DFT results

r2SCAN run on YRuGa₂ intermetallic (P2₁/m) finished: mean atomic volume = 18.0 A^3/atom
r²SCAN+rVV10 run on RbSiS₃ (P1̄) finished: E_f = -1.00 eV per atom